DFT results

Be2 N2 Sr1 (No. 164) / r²SCAN+rVV10 / magnetization M: 0.00 Bohr magnetons per atom
ZnMoO4 (zinc molybdate) (No. 82) / r²SCAN+U / magnetization M: 0.00 Bohr magnetons per atom
Cr2 F6 In1 K1 (No. 97) / r²SCAN+U / maximum local magnetic moment: 3.10 Bohr magnetons / saturation magnetic polarisation J_s: 0.00 T / lowest energy among non-FM spin configurations, referenced to FM: -3 meV per magnetic atom
Co2 O6 Te1 (No. 149) / r²SCAN+U / calculated energy gap: 0.63 eV
C1 Sn3 Ti5 (No. 193) / r2SCAN / magnetization M: 0.00 Bohr magnetons per atom
Ga1 N4 P1 Sn1 (No. 82) / r2SCAN / D_calc: 5.24 g cm⁻³ / atomization energy per atom: 4.45 eV per atom
B5 C11 Sc4 (No. 6) / PBE / D_calc: 3.39 g cm⁻³ / atomization energy per atom: 7.07 eV per atom / DOS(E_F): 0.18 per eV per atom
Au1 O3 Rb1 (No. 15) / r2SCAN / magnetization M: 0.00 Bohr magnetons per atom
As2 Li1 Na1 Sr2 (No. 72) / r2SCAN / magnetization M: 0.00 Bohr magnetons per atom
Ir2 Li1 Ta1 (No. 225), temperature: 300, doping: 20 / r²SCAN with spin-orbit coupling / conductivity effective mass at an electron concentration of 10²⁰ cm⁻³ and 300 K: 0.21 m_e / hole m*_cond at p = 10²⁰ cm⁻³ and 300 K: 0.20 m_e
Hf1 Lu2 O5 (No. 15) / HSE06 / calculated energy gap: 6.24 eV
Gd1 La1 O6 Sc2 (No. 26) / PBE / maximum local magnetic moment: 6.80 Bohr magnetons / saturation magnetic polarisation J_s: 0.00 T / lowest energy among non-FM spin configurations, referenced to FM: -1 meV per magnetic atom